Calculated properties

When NiTaNb₂W₄ (No. 12) (-3% biaxial strain parallel to (001)) is calculated with vdW-DF3-opt2, the DOS within ~0.2 eV of E_F is 0.769 states/eV per atom.